Relaxed structures from a DFT study of a Si vacancy near the interface of Si2N2O on Si(001)

They can include metastable forms and reference structures, such as a clean host or a free molecule. Learned potentials proposed many of the starting structures, and made any amorphous part.

A periodic cell (H8N50O25Si160, charge -2), relaxed in r2SCAN:
243
Lattice="11.5491 0 0 0 11.5491 0 -0.0578 0.2343 28.0609" pbc="T T T"
O 7.343 7.472 0.125
N 11.382 0.251 0.154
O 6.018 2.979 0.232
N 3.486 3.434 0.277
Si 9.523 3.893 0.801
Si 6.776 11.547 0.802
Si 1.418 0.388 0.909
Si 5.859 7.577 0.881
Si 1.343 7.803 0.916
Si 9.762 0.127 0.966
Si 10.473 7.819 1.007
Si 2.053 4.092 1.096
Si 4.877 3.439 1.323
Si 1.914 9.849 2.025
Si 9.629 5.879 2.1
Si 5.952 9.617 2.055
Si 5.617 5.622 2.177
Si 9.758 9.7 2.24
Si 9.447 2.039 2.275
Si 1.646 2.178 2.403
Si 1.923 6.027 2.364
Si 7.306 1.832 3.196
Si 3.885 2.248 3.287
Si 3.933 9.829 3.33
Si 7.646 5.766 3.46
Si 7.773 9.599 3.539
Si 11.48 5.813 3.607
Si 0.102 9.783 3.598
Si 11.316 2.09 3.706
Si 3.854 6.017 3.66
Si 3.922 0.245 4.681
Si 7.641 3.764 4.749
Si 7.689 0.087 4.768
Si 3.809 4.003 4.879
Si 7.697 7.685 4.881
Si -0.003 7.807 4.913
Si 3.885 7.986 4.886
Si 11.536 0.131 4.973
Si 11.447 3.978 5.047
Si 5.78 0.122 6.163
Si 9.559 0.096 6.24
Si 2.006 0.174 6.173
Si 5.774 3.973 6.186
Si 1.946 7.835 6.249
Si 1.906 3.957 6.26
Si 9.472 3.959 6.273
Si 5.786 7.836 6.269
Si 9.605 7.779 6.277
Si 1.934 2.041 7.611
Si 5.763 2.048 7.554
Si 9.582 2.026 7.609
Si 1.934 5.882 7.601
Si 5.75 5.864 7.593
Si 9.589 5.852 7.644
Si 9.573 9.733 7.62
Si 1.935 9.79 7.57
Si 5.765 9.783 7.594
Si -0.018 2.03 8.95
Si -0.001 9.752 8.943
Si 7.66 2.035 8.966
Si 3.858 2.056 8.956
Si 0.002 5.843 8.961
Si 3.836 5.848 8.982
Si 7.658 5.868 8.994
Si 3.844 9.756 8.969
Si 7.66 9.766 9
Si -0.01 0.127 10.327
Si 3.843 0.156 10.332
Si 0.012 7.782 10.277
Si 3.829 7.792 10.293
Si 7.65 7.806 10.318
Si 7.663 0.152 10.373
Si 0.001 3.928 10.367
Si 3.824 3.932 10.389
Si 7.667 3.929 10.378
Si 9.62 7.77 11.603
Si 9.618 0.13 11.696
Si 1.919 0.186 11.696
Si 5.732 0.151 11.744
Si 9.617 3.915 11.735
Si 1.92 7.797 11.66
Si 5.725 7.755 11.674
Si 1.899 3.922 11.787
Si 5.741 3.902 11.764
Si 9.625 9.684 12.933
Si 1.91 9.766 12.942
Si 9.582 5.888 13.027
Si 5.697 9.698 12.965
Si 5.752 5.84 13.086
Si 1.926 5.899 13.085
Si 1.895 2.016 13.241
Si 5.724 2.028 13.234
Si 9.66 2.001 13.157
Si 7.664 9.558 14.194
Si 3.78 9.71 14.334
Si 0.002 9.839 14.274
Si 7.681 5.794 14.448
Si 11.5 6.006 14.371
Si 7.736 1.949 14.515
Si 3.857 5.819 14.492
Si -0.028 2.049 14.679
Si 3.795 1.997 14.699
Si 7.652 11.377 15.592
Si 3.782 7.812 15.721
Si 7.593 7.759 15.724
Si -0.023 8.006 15.662
Si 0.01 4.198 15.834
Si 7.82 3.901 15.89
Si 3.797 11.45 15.911
Si 11.439 11.501 15.944
Si 3.818 4.016 16.073
Si 9.549 8.225 16.905
Si 5.843 10.692 16.901
Si 1.854 7.867 17.079
Si 5.651 8.173 17.076
Si 5.902 3.67 17.228
Si 9.358 11.114 17.163
Si 9.741 4.425 17.303
Si 1.811 4.639 17.312
Si 1.827 11.099 17.265
O 9.267 1.001 18.004
N 1.697 6.299 18.024
N 1.904 9.441 18
N 9.093 9.589 18.065
N 6.083 2.186 18.273
H 10.071 3.354 18.269
O 1.524 3.491 18.479
Si 9.766 6.581 18.455
O 5.333 7.264 18.46
N 1.939 0.638 18.626
N 6.318 4.689 18.637
Si 6.153 0.482 18.739
N 8.26 7.144 19.11
Si 1.743 2.195 19.418
Si 5.507 5.966 19.447
Si 8.843 1.441 19.492
Si 6.645 3.256 19.51
Si 8.304 8.841 19.497
N 11.03 7.044 19.628
N 4.874 11.194 19.644
Si 3.329 0.323 19.728
Si 1.124 6.548 19.673
Si 1.677 9.441 19.709
N 7.49 0.464 19.891
H 7.931 6.663 19.943
N 3.385 2.03 19.977
N 8.246 3.002 19.967
N 4.105 5.115 19.99
O 6.827 9.363 19.998
O 0.105 9.638 20.088
N 2.134 7.89 20.342
O 10.13 1.15 20.433
N 2.555 10.609 20.638
Si 4.122 3.396 20.67
Si 10.851 8.372 20.735
N 1.335 5.305 20.776
Si 5.516 9.986 20.805
N 0.81 2.483 20.922
O 5.716 3.114 20.854
O 6.244 6.431 20.887
N 9.238 8.777 20.952
Si 2.997 5.452 21.235
N 4.752 8.56 21.511
Si 7.486 0.318 21.608
Si 10.855 2.05 21.577
Si 8.44 3.252 21.681
O 10.053 3.479 21.776
Si 1.328 3.896 21.782
Si 3.087 8.097 21.825
N 3.045 3.861 21.866
H 7.708 4.433 22.111
N 6.034 11.102 22.051
Si 5.915 7.379 22.206
O 11.501 8.087 22.197
Si 2.433 10.735 22.315
N 8.713 10.953 22.326
N 8.049 1.755 22.485
N 3.078 6.546 22.516
Si 8.686 9.267 22.499
N 7.244 8.324 22.832
O 1.086 11.42 22.82
O 3.634 11.603 22.883
N 2.525 9.198 22.987
N 10.765 1.404 23.193
Si 5.163 0.268 23.327
Si 9.157 0.696 23.392
N 5.16 1.991 23.384
H 6.047 2.476 23.428
N 0.781 4.259 23.428
N 5.366 6.329 23.594
Si 11.039 7.994 23.753
H 7.012 8.457 23.817
Si 0.823 1.073 23.877
N 2.203 2.113 23.93
N 10.388 6.438 23.929
N 9.74 9.116 23.916
Si 3.741 5.941 24.016
O 7.76 5.638 24.126
Si 3.873 2.579 24.313
N 3.473 4.284 24.428
Si 11.264 5.075 24.424
Si 2.126 9.298 24.643
Si 1.871 3.653 24.651
N 0.825 8.139 24.836
Si 9.133 5.831 24.901
Si 6.378 5.916 24.9
H 1.653 10.614 24.942
N 5.472 11.36 24.945
N 8.563 11.558 24.879
N 9.875 4.29 25.062
Si 9.267 10.048 25.289
H 5.295 10.413 25.254
O 0.607 0.732 25.441
N 3.164 6.753 25.424
O 6.465 7.308 25.744
O 3.402 9.271 25.723
O 6.143 4.674 25.946
N 0.611 5.523 25.864
Si 1.47 6.951 25.898
N 4.148 2.086 25.976
N 6.93 1.999 26.075
Si 5.474 1.026 26.176
O 8.173 9.228 26.173
O 10.503 10.502 26.24
Si 8.3 0.984 26.324
N 9.83 1.743 26.298
N 1.611 3.235 26.312
O 8.892 6.677 26.265
Si 11.022 0.499 26.543
Si 9.738 3.418 26.508
Si 7.737 7.759 26.651
Si 3.51 7.928 26.659
Si 6.805 3.504 26.945
Si 2.947 2.475 27.138
Si 0.768 4.412 27.242
N 8.369 3.905 27.447
N 1.948 7.671 27.392
H 10.021 8.187 27.65
O 5.546 0.357 27.665
N 10.784 3.964 27.731
O 4.691 7.971 27.72
O 2.445 1.054 27.797
N 8.256 0.255 27.921

A periodic cell (H8N50O25Si160, charge -2), relaxed in r2SCAN:
243
Lattice="11.5491 0 0 0 11.5491 0 -0.0578 0.2343 28.0609" pbc="T T T"
N 11.405 0.244 0.144
N 3.574 3.482 0.143
O 7.345 7.541 0.111
Si 6.771 0.035 0.832
Si 1.445 0.375 0.884
Si 5.141 3.538 0.894
Si 9.536 3.915 0.857
Si 5.862 7.655 0.858
Si 1.36 7.8 0.913
Si 9.794 0.121 0.972
Si 2.154 4.106 1.033
Si 10.499 7.817 0.999
Si 1.941 9.844 2.015
Si 5.665 5.651 2.066
Si 9.666 5.892 2.118
Si 5.974 9.661 2.073
O 4.948 2.471 2.169
Si 9.783 9.691 2.236
Si 9.581 2.034 2.288
Si 1.69 2.184 2.339
Si 1.959 6.012 2.339
Si 7.506 1.739 3.233
Si 3.95 9.811 3.335
Si 3.809 2.182 3.372
Si 7.662 5.745 3.419
Si 7.807 9.566 3.536
Si 11.527 5.8 3.6
Si 3.905 5.967 3.605
Si 0.132 9.771 3.589
Si 11.419 2.083 3.716
Si 3.946 0.193 4.722
Si 7.638 3.738 4.708
Si 7.749 11.564 4.814
Si 3.829 3.99 4.887
Si 7.711 7.647 4.869
Si 0.036 7.792 4.903
Si 3.927 7.938 4.858
Si 0.036 0.111 4.974
Si 11.483 3.972 5.046
Si 2.034 0.148 6.199
Si 5.818 0.094 6.18
Si 5.793 3.94 6.181
Si 9.483 3.921 6.234
Si 1.985 7.811 6.236
Si 9.617 0.061 6.26
Si 1.928 3.947 6.275
Si 9.632 7.746 6.254
Si 5.811 7.811 6.263
Si 1.958 2.026 7.62
Si 5.783 2.024 7.558
Si 9.602 2.005 7.603
Si 5.774 5.841 7.584
Si 9.599 5.818 7.618
Si 1.955 5.872 7.604
Si 9.61 9.691 7.617
Si 1.968 9.757 7.574
Si 5.793 9.751 7.598
Si 0.027 9.72 8.947
Si -0.001 2.018 8.951
Si 3.882 2.039 8.965
Si 7.681 2.02 8.967
Si 0.014 5.817 8.954
Si 3.858 5.83 8.98
Si 7.679 5.846 8.986
Si 3.872 9.736 8.974
Si 7.692 9.742 8.996
Si 0.003 0.106 10.322
Si 3.858 0.136 10.335
Si 0.026 7.755 10.282
Si 3.85 7.773 10.297
Si 7.67 7.784 10.316
Si 7.68 0.131 10.368
Si 0.015 3.913 10.37
Si 3.839 3.918 10.393
Si 7.684 3.914 10.38
Si 9.634 7.753 11.606
Si 5.749 0.139 11.739
Si 9.631 0.118 11.693
Si 1.93 0.175 11.692
Si 9.631 3.903 11.736
Si 5.744 7.739 11.675
Si 1.934 7.778 11.659
Si 1.913 3.911 11.787
Si 5.756 3.891 11.763
Si 9.632 9.673 12.932
Si 1.914 9.755 12.938
Si 9.593 5.875 13.032
Si 5.706 9.688 12.962
Si 5.762 5.828 13.088
Si 1.936 5.886 13.087
Si 1.902 2.006 13.238
Si 5.733 2.018 13.228
Si 9.669 1.991 13.155
Si 7.671 9.553 14.196
Si 3.785 9.703 14.331
Si 0.007 9.834 14.275
Si 11.51 6.001 14.376
Si 7.741 1.947 14.515
Si 3.864 5.813 14.494
Si 7.69 5.788 14.454
Si -0.023 2.047 14.682
Si 3.801 1.993 14.697
Si 7.653 11.377 15.588
Si 3.781 7.81 15.72
Si 7.591 7.756 15.725
Si -0.026 8.003 15.664
Si 0.01 4.193 15.838
Si 7.821 3.897 15.895
Si 3.797 11.449 15.907
Si 11.438 11.5 15.944
Si 3.813 4.012 16.071
Si 9.545 8.229 16.905
Si 5.843 10.691 16.896
Si 1.852 7.872 17.08
Si 5.647 8.176 17.074
Si 5.894 3.672 17.221
Si 9.354 11.119 17.16
Si 9.74 4.43 17.306
Si 1.809 4.646 17.312
Si 1.826 11.103 17.261
O 9.255 1.004 18.005
N 1.688 6.306 18.028
N 1.902 9.448 18.004
N 9.085 9.596 18.066
N 6.069 2.19 18.273
H 10.07 3.365 18.279
O 1.524 3.502 18.487
Si 9.755 6.591 18.46
O 5.324 7.271 18.461
N 1.933 0.644 18.626
N 6.301 4.694 18.634
Si 6.145 0.486 18.733
N 8.251 7.156 19.12
Si 1.733 2.201 19.42
Si 5.493 5.972 19.444
Si 8.828 1.448 19.489
Si 6.627 3.262 19.507
Si 8.293 8.855 19.496
N 11.019 7.065 19.631
N 4.866 11.202 19.638
Si 3.323 0.332 19.725
Si 1.11 6.562 19.671
Si 1.675 9.453 19.712
N 7.477 0.471 19.895
N 3.371 2.035 19.989
N 8.229 3.01 19.962
N 4.09 5.123 19.991
H 7.919 6.676 19.952
O 6.815 9.371 20.005
O 0.106 9.657 20.101
N 2.123 7.899 20.344
O 10.11 1.158 20.438
N 2.56 10.62 20.645
Si 4.106 3.408 20.672
Si 10.841 8.392 20.738
N 1.316 5.32 20.778
Si 5.5 9.997 20.802
N 0.791 2.497 20.92
O 5.701 3.126 20.855
O 6.226 6.44 20.887
N 9.23 8.81 20.953
Si 2.979 5.464 21.232
N 4.736 8.574 21.517
Si 7.464 0.336 21.611
Si 10.835 2.065 21.572
Si 8.421 3.271 21.672
O 10.034 3.495 21.772
Si 1.305 3.911 21.78
Si 3.07 8.107 21.826
N 3.024 3.874 21.867
H 7.693 4.455 22.101
N 6.012 11.115 22.052
Si 5.902 7.394 22.2
O 11.477 8.094 22.204
Si 2.422 10.746 22.321
N 8.684 10.976 22.351
N 8.024 1.78 22.485
N 3.062 6.556 22.516
Si 8.672 9.288 22.499
N 7.233 8.338 22.827
O 1.072 11.446 22.8
N 2.489 9.202 22.982
O 3.618 11.579 22.953
N 10.743 1.425 23.191
Si 5.157 0.273 23.341
Si 9.13 0.732 23.4
N 5.141 1.996 23.366
H 6.022 2.493 23.372
N 0.747 4.271 23.432
N 5.352 6.347 23.592
Si 11.019 8.007 23.76
H 7.004 8.463 23.814
Si 0.802 1.092 23.861
N 2.183 2.129 23.915
N 10.369 6.45 23.944
N 9.726 9.142 23.922
Si 3.729 5.954 24.011
O 7.742 5.674 24.122
Si 3.853 2.593 24.282
N 3.454 4.297 24.426
Si 11.235 5.081 24.442
Si 1.848 3.666 24.642
Si 2.095 9.311 24.636
N 0.805 8.143 24.843
Si 9.107 5.859 24.91
Si 6.362 5.953 24.901
H 1.599 10.619 24.929
N 8.549 11.616 24.904
N 5.509 11.389 24.964
N 9.834 4.317 25.105
Si 9.25 10.091 25.284
H 5.419 10.428 25.266
O 0.581 0.755 25.426
N 3.161 6.772 25.42
O 6.447 7.359 25.729
O 3.373 9.301 25.711
N 4.135 2.085 25.94
N 0.607 5.526 25.869
Si 1.466 6.957 25.896
O 6.142 4.73 25.967
Si 5.469 1.054 26.191
N 6.902 2.054 26.171
O 8.152 9.276 26.163
O 10.482 10.534 26.245
N 9.815 1.781 26.349
N 1.579 3.227 26.297
O 8.866 6.71 26.27
Si 8.283 1.03 26.368
Si 11.011 0.527 26.54
Si 9.688 3.454 26.559
Si 7.721 7.806 26.635
Si 3.503 7.96 26.643
Si 2.94 2.482 27.088
Si 6.703 3.572 27.07
Si 0.761 4.412 27.243
N 1.952 7.679 27.387
N 8.319 3.902 27.557
H 10.044 8.176 27.642
O 5.525 0.424 27.708
O 4.688 8.041 27.703
O 2.461 1.067 27.774
N 10.766 4.011 27.751
N 8.251 0.282 27.964

A periodic cell (H8N50O25Si160, charge +2), relaxed in HSE06:
243
Lattice="11.5491 0 0 0 11.5491 0 -0.0578 0.2343 28.0609" pbc="T T T"
O 7.345 7.534 0.108
N 11.375 0.223 0.155
O 6.065 2.937 0.294
N 3.493 3.429 0.285
Si 6.749 11.003 0.377
Si 9.512 3.975 0.753
Si 5.861 7.578 0.827
Si 9.773 0.064 0.942
Si 1.418 0.381 0.895
Si 1.358 7.804 0.891
Si 10.485 7.83 0.995
Si 2.053 4.116 1.067
Si 4.883 3.461 1.288
Si 1.903 9.854 2.011
Si 9.644 5.915 2.11
Si 5.965 9.591 2.143
Si 9.537 2.067 2.165
Si 5.594 5.662 2.186
Si 9.798 9.691 2.26
Si 1.648 2.198 2.367
Si 1.93 6.04 2.354
Si 3.858 2.279 3.326
Si 7.652 5.857 3.434
Si 3.887 9.883 3.35
Si 11.495 5.835 3.607
Si 7.831 9.63 3.561
Si 0.13 9.793 3.619
Si 3.84 6.051 3.673
Si 11.361 2.098 3.752
Si 8.012 2.003 3.858
Si 3.928 0.281 4.709
Si 3.802 4.04 4.896
Si 7.67 4.026 4.934
Si 7.693 7.731 4.924
Si 0.007 7.819 4.923
Si 3.891 8.015 4.894
Si 0.004 0.132 4.996
Si 7.712 11.549 4.958
Si 11.469 4.009 5.051
Si 5.745 0.148 6.24
Si 2.019 0.2 6.202
Si 1.915 3.982 6.291
Si 5.722 3.997 6.265
Si 9.624 7.797 6.296
Si 1.95 7.865 6.26
Si 5.775 7.867 6.295
Si 9.648 0.097 6.36
Si 9.568 3.988 6.378
Si 1.94 2.065 7.637
Si 5.77 2.071 7.617
Si 1.942 5.912 7.617
Si 5.744 5.907 7.641
Si 1.946 9.808 7.594
Si 5.761 9.793 7.645
Si 9.59 2.042 7.686
Si 9.591 5.906 7.711
Si 9.589 9.715 7.691
Si 0.005 2.045 8.997
Si 3.852 2.07 8.996
Si 7.661 2.053 9.024
Si 0.024 5.857 8.989
Si 3.828 5.864 9.013
Si 7.651 5.887 9.038
Si 0.024 9.765 8.984
Si 3.838 9.772 9.008
Si 7.66 9.781 9.043
Si 0.019 7.79 10.304
Si 3.83 7.805 10.319
Si -0.005 0.137 10.362
Si 3.844 0.17 10.364
Si 7.665 0.162 10.412
Si 0.008 3.946 10.396
Si 3.825 3.949 10.417
Si 7.668 3.949 10.418
Si 7.645 7.822 10.354
Si 9.624 7.778 11.62
Si 9.623 0.139 11.724
Si 1.923 0.194 11.724
Si 1.926 7.794 11.685
Si 5.722 7.766 11.701
Si 5.731 0.162 11.774
Si 1.904 3.928 11.816
Si 5.739 3.913 11.794
Si 9.622 3.926 11.76
Si 9.629 9.688 12.947
Si 9.583 5.898 13.043
Si 5.695 9.708 12.986
Si 1.913 9.768 12.952
Si 1.927 5.903 13.108
Si 5.75 5.852 13.105
Si 9.663 2.009 13.175
Si 1.894 2.021 13.261
Si 5.723 2.037 13.256
Si 7.668 9.559 14.198
Si 3.777 9.708 14.341
Si 0.005 9.84 14.276
Si 11.497 6.01 14.381
Si 7.737 1.955 14.524
Si 3.857 5.82 14.502
Si 7.681 5.8 14.455
Si -0.029 2.05 14.689
Si 3.792 1.995 14.707
Si 7.655 11.377 15.589
Si 3.778 7.812 15.725
Si 7.595 7.765 15.725
Si -0.022 8.009 15.663
Si 0.002 4.2 15.836
Si 7.815 3.908 15.891
Si 3.791 11.445 15.911
Si 11.438 11.497 15.941
Si 3.812 4.013 16.071
Si 9.551 8.228 16.903
Si 5.842 10.682 16.886
Si 1.85 7.862 17.081
Si 5.653 8.167 17.072
Si 5.896 3.668 17.227
Si 9.36 11.111 17.159
Si 9.731 4.428 17.298
Si 1.804 4.637 17.313
Si 1.823 11.089 17.263
O 9.285 0.999 17.989
N 1.694 6.295 18.015
N 1.896 9.434 17.988
N 9.099 9.587 18.049
N 6.077 2.184 18.255
H 10.05 3.351 18.256
Si 9.766 6.579 18.446
O 5.339 7.254 18.445
O 1.515 3.483 18.466
N 1.938 0.635 18.613
N 6.306 4.678 18.631
Si 6.15 0.482 18.715
N 8.259 7.144 19.088
Si 1.74 2.19 19.405
Si 5.504 5.96 19.436
Si 8.843 1.444 19.468
Si 6.636 3.244 19.502
Si 8.306 8.837 19.473
N 11.028 7.031 19.617
N 4.866 11.186 19.604
Si 3.325 0.32 19.705
Si 1.123 6.542 19.664
Si 1.67 9.431 19.695
N 7.492 0.463 19.857
N 8.242 3 19.948
H 7.918 6.665 19.916
N 3.376 2.027 19.964
N 4.103 5.11 19.985
O 6.83 9.366 19.964
O 0.104 9.626 20.083
N 2.13 7.882 20.333
O 10.117 1.152 20.427
Si 4.115 3.398 20.646
N 2.555 10.599 20.615
Si 10.848 8.36 20.718
O 5.705 3.099 20.846
N 1.343 5.302 20.772
Si 5.513 9.981 20.756
N 0.808 2.479 20.914
O 6.24 6.423 20.877
N 9.234 8.768 20.935
Si 3 5.453 21.23
N 4.756 8.56 21.491
Si 7.489 0.311 21.565
Si 10.848 2.056 21.556
Si 8.438 3.246 21.655
O 10.047 3.478 21.77
Si 1.334 3.891 21.763
Si 3.091 8.104 21.801
N 3.052 3.858 21.868
N 6.028 11.11 21.991
H 7.698 4.415 22.107
Si 5.91 7.376 22.181
O 11.487 8.072 22.187
Si 2.424 10.74 22.284
N 8.694 10.939 22.319
N 8.045 1.743 22.455
N 3.088 6.555 22.506
Si 8.675 9.252 22.471
N 7.236 8.317 22.819
O 1.082 11.412 22.82
O 3.614 11.643 22.82
N 2.537 9.209 22.972
Si 5.148 0.281 23.234
N 10.757 1.403 23.177
H 6 2.538 23.226
Si 9.155 0.693 23.342
N 5.174 1.993 23.414
N 0.778 4.256 23.421
N 5.369 6.319 23.596
Si 11.035 7.992 23.734
H 6.961 8.514 23.779
Si 0.81 1.073 23.852
N 2.19 2.113 23.943
N 10.383 6.437 23.943
N 9.733 9.111 23.904
Si 3.74 5.946 23.996
O 7.754 5.602 24.163
Si 3.857 2.593 24.277
N 3.463 4.291 24.438
Si 11.264 5.073 24.405
Si 1.862 3.659 24.642
Si 2.119 9.306 24.614
N 0.823 8.141 24.822
N 5.457 11.333 24.839
Si 9.134 5.828 24.907
Si 6.362 5.888 24.901
H 1.64 10.616 24.938
N 8.579 11.569 24.864
N 9.885 4.288 25.076
H 5.184 10.411 25.153
Si 9.258 10.04 25.256
O 0.57 0.733 25.426
N 3.168 6.759 25.421
O 3.393 9.286 25.711
O 6.441 7.262 25.779
N 0.623 5.521 25.852
Si 1.475 6.958 25.869
Si 5.451 1.003 26.025
N 4.139 2.077 25.963
O 6.126 4.647 25.974
N 6.909 1.966 26.114
O 8.142 9.235 26.146
Si 8.297 0.984 26.27
N 1.609 3.232 26.32
O 8.897 6.685 26.274
O 10.454 10.498 26.268
N 9.806 1.738 26.384
Si 11.008 0.481 26.527
Si 9.738 3.425 26.509
Si 7.731 7.756 26.614
Si 3.503 7.945 26.63
Si 6.791 3.487 26.951
Si 2.943 2.468 27.116
Si 0.769 4.425 27.213
N 1.948 7.676 27.381
N 8.359 3.908 27.45
O 5.51 11.674 27.461
N 10.782 3.989 27.736
O 4.67 8.031 27.73
H 9.997 8.215 27.656
O 2.454 1.057 27.811
N 8.228 11.713 27.902

A periodic cell (H8N50O25Si160, charge +1, net moment 1 μB), relaxed in HSE06:
243
Lattice="11.5491 0 0 0 11.5491 0 -0.0578 0.2343 28.0609" pbc="T T T"
O 7.347 7.535 0.112
N 11.38 0.239 0.162
O 6.057 2.937 0.284
N 3.5 3.434 0.287
Si 6.752 11.045 0.413
Si 9.519 3.941 0.781
Si 5.866 7.586 0.84
Si 1.425 0.393 0.903
Si 1.355 7.807 0.902
Si 9.776 0.102 0.964
Si 10.482 7.832 1.01
Si 2.06 4.11 1.079
Si 4.89 3.454 1.302
Si 1.904 9.86 2.016
Si 9.642 5.905 2.114
Si 9.509 2.068 2.229
Si 5.607 5.661 2.192
Si 5.974 9.601 2.155
Si 9.792 9.705 2.262
Si 1.661 2.198 2.385
Si 1.931 6.04 2.359
Si 3.871 2.28 3.318
Si 3.891 9.887 3.354
Si 7.657 5.842 3.455
Si 7.671 1.984 3.628
Si 11.495 5.832 3.611
Si 7.833 9.649 3.585
Si 0.127 9.802 3.622
Si 11.354 2.101 3.725
Si 3.846 6.049 3.673
Si 3.941 0.287 4.71
Si 7.728 0.055 4.93
Si 3.809 4.039 4.898
Si 7.67 3.96 4.89
Si 7.702 7.731 4.92
Si 0.01 7.821 4.919
Si 3.898 8.015 4.894
Si 0.006 0.146 4.992
Si 11.468 3.999 5.047
Si 5.769 0.142 6.224
Si 2.021 0.204 6.193
Si 5.743 4.003 6.245
Si 9.63 0.095 6.334
Si 1.914 3.981 6.282
Si 9.542 3.981 6.342
Si 9.629 7.798 6.298
Si 1.955 7.867 6.257
Si 5.786 7.868 6.294
Si 1.947 2.067 7.633
Si 5.774 2.073 7.6
Si 1.947 5.91 7.611
Si 5.751 5.903 7.633
Si 1.953 9.813 7.589
Si 5.769 9.797 7.64
Si 9.596 2.041 7.665
Si 9.598 5.89 7.691
Si 9.603 9.725 7.68
Si 0.004 2.046 8.983
Si 3.863 2.072 8.986
Si 7.669 2.054 9.008
Si 0.024 5.858 8.981
Si 3.835 5.865 9.006
Si 7.661 5.887 9.026
Si 0.029 9.762 8.981
Si 3.845 9.772 9.003
Si 7.671 9.782 9.033
Si 0.029 7.788 10.3
Si 3.836 7.806 10.315
Si 7.654 7.822 10.345
Si 0.001 0.14 10.353
Si 3.85 0.172 10.358
Si 7.671 0.165 10.402
Si 0.014 3.945 10.387
Si 3.831 3.949 10.41
Si 7.674 3.948 10.407
Si 9.632 7.779 11.615
Si 9.629 0.141 11.717
Si 1.928 0.196 11.718
Si 1.932 7.795 11.684
Si 5.73 7.768 11.694
Si 5.738 0.163 11.767
Si 1.909 3.93 11.81
Si 5.746 3.916 11.786
Si 9.628 3.928 11.752
Si 9.635 9.69 12.943
Si 9.59 5.899 13.039
Si 5.702 9.709 12.981
Si 1.918 9.77 12.95
Si 1.934 5.904 13.106
Si 5.756 5.854 13.101
Si 5.73 2.039 13.25
Si 9.668 2.011 13.17
Si 1.9 2.023 13.256
Si 7.674 9.563 14.196
Si 3.783 9.711 14.34
Si 0.011 9.843 14.276
Si 11.503 6.012 14.38
Si 7.743 1.958 14.521
Si 3.864 5.822 14.501
Si 7.687 5.803 14.451
Si 3.798 1.998 14.704
Si -0.023 2.053 14.686
Si 7.66 11.381 15.589
Si 3.783 7.816 15.725
Si 7.6 7.769 15.724
Si -0.018 8.012 15.664
Si 0.008 4.202 15.837
Si 7.82 3.912 15.889
Si 3.797 11.448 15.912
Si 11.444 11.5 15.942
Si 3.819 4.016 16.071
Si 9.554 8.232 16.905
Si 5.848 10.686 16.889
Si 1.855 7.866 17.082
Si 5.658 8.17 17.072
Si 5.902 3.671 17.228
Si 9.365 11.117 17.16
Si 9.736 4.433 17.297
Si 1.81 4.64 17.315
Si 1.83 11.094 17.266
O 9.288 1.002 17.995
N 1.7 6.298 18.019
N 1.902 9.439 17.993
N 9.104 9.592 18.053
N 6.083 2.188 18.259
H 10.052 3.358 18.259
Si 9.772 6.583 18.448
O 5.345 7.257 18.447
O 1.522 3.486 18.47
N 1.944 0.639 18.618
N 6.311 4.682 18.634
Si 6.155 0.485 18.72
N 8.267 7.149 19.093
Si 1.746 2.195 19.411
Si 5.509 5.964 19.44
Si 8.848 1.447 19.475
Si 6.641 3.248 19.505
Si 8.312 8.843 19.478
N 11.034 7.035 19.621
N 4.872 11.19 19.611
Si 3.33 0.324 19.712
Si 1.129 6.545 19.668
Si 1.676 9.435 19.7
N 7.496 0.467 19.864
H 7.925 6.67 19.919
N 3.382 2.031 19.972
N 8.246 3.003 19.953
N 4.109 5.114 19.99
O 6.835 9.37 19.971
O 0.11 9.629 20.087
N 2.136 7.886 20.337
O 10.123 1.156 20.431
N 2.559 10.603 20.621
Si 4.12 3.401 20.654
Si 10.853 8.363 20.723
O 5.711 3.104 20.848
N 1.348 5.306 20.777
Si 5.519 9.986 20.765
N 0.812 2.485 20.918
O 6.245 6.429 20.88
N 9.241 8.775 20.939
Si 3.005 5.458 21.235
N 4.761 8.565 21.496
Si 7.493 0.315 21.573
Si 10.852 2.059 21.563
Si 8.441 3.248 21.661
O 10.05 3.481 21.773
Si 1.338 3.895 21.773
Si 3.097 8.108 21.808
N 3.056 3.863 21.872
N 6.032 11.114 22
H 7.7 4.418 22.112
Si 5.916 7.38 22.188
O 11.491 8.075 22.192
Si 2.429 10.744 22.291
N 8.701 10.944 22.323
N 8.049 1.747 22.462
N 3.095 6.559 22.511
Si 8.683 9.258 22.478
N 7.243 8.321 22.822
O 1.087 11.421 22.823
O 3.62 11.645 22.826
N 2.54 9.212 22.977
Si 5.152 0.288 23.244
N 10.761 1.406 23.182
H 6.017 2.532 23.281
Si 9.158 0.697 23.354
N 5.17 2.001 23.405
N 0.782 4.261 23.426
N 5.375 6.324 23.599
Si 11.04 7.994 23.742
H 6.98 8.5 23.789
Si 0.815 1.078 23.862
N 2.193 2.121 23.945
N 10.388 6.44 23.948
N 9.74 9.117 23.908
Si 3.746 5.951 24.004
O 7.761 5.61 24.16
Si 3.86 2.597 24.286
N 3.467 4.296 24.44
Si 11.269 5.077 24.416
Si 2.123 9.307 24.622
Si 1.865 3.667 24.653
N 0.828 8.14 24.826
N 5.462 11.344 24.849
Si 9.138 5.83 24.913
Si 6.371 5.894 24.906
H 1.638 10.616 24.939
N 8.579 11.571 24.87
N 9.888 4.293 25.08
H 5.203 10.417 25.161
Si 9.265 10.046 25.265
O 0.576 0.736 25.432
N 3.175 6.767 25.425
O 3.396 9.291 25.717
O 6.452 7.272 25.775
N 0.633 5.519 25.856
Si 1.481 6.958 25.879
Si 5.456 1.01 26.042
N 4.143 2.083 25.966
O 6.136 4.653 25.971
N 6.913 1.973 26.109
O 8.151 9.237 26.149
Si 8.3 0.989 26.282
N 1.615 3.235 26.325
O 8.9 6.688 26.276
O 10.464 10.505 26.268
N 9.811 1.743 26.374
Si 11.014 0.49 26.54
Si 9.741 3.429 26.518
Si 7.737 7.761 26.624
Si 3.507 7.951 26.642
Si 6.798 3.491 26.957
Si 2.95 2.475 27.127
Si 0.773 4.423 27.228
N 1.952 7.68 27.386
N 8.364 3.908 27.456
O 5.513 11.694 27.479
N 10.786 3.987 27.742
O 4.677 8.036 27.733
H 10.003 8.214 27.666
O 2.46 1.059 27.81
N 8.23 11.731 27.91
